Computed values

Task: estimate the DFT-HSE06 result for Pb5S5Se2Sn2 in Cm.
Answer: computed widest gap near the Fermi level 0.431 eV and computed gap between filled and empty levels 0.431 eV

Task: estimate the DFT (LDA) result for neutral Ge_i in AgAl3Ge2La3 in P31m (27 atoms per supercell).
Answer: density of states within about 0.4 eV of the Fermi level 0.414 states/eV per atom

Q: What does DFT-r2SCAN give for Ga4Ni3Sr3 (11-20) in R3m (slab thickness = 15.4 Å)?
A: The work function is 2.94 eV.

Q: What does SevenNet-0 (machine-learned potential) give for CS5Y5 in C2/m?
A: The volume is 22.2 Å³ per atom.